DFT results

Task: estimate the DFT (r2SCAN) result for the point defect Auᵢ in indium gallium zinc oxide InGaZnO₄ (P2/m, monoclinic) (cation-ordered cell, lowest-energy image of the migration path) (remark: depends on the cell's size; a rival form or path lies close; not checked against measurements).
Answer: Ω_rel for q = +1 with EF at the valence-band maximum 26.6 Å3 and ΔV_rel (q = +1, EF = EC) 29.8 Å3

Task: estimate the DFT (r2SCAN) result for B trapped at a vacancy of Ti in titanium silicide TiSi₂ (Fddd, orthorhombic) (B adjacent to 4 Si and 2 Ti) (remark: rough, from a coarse k-mesh).
Answer: Ω_rel 2.4 Å3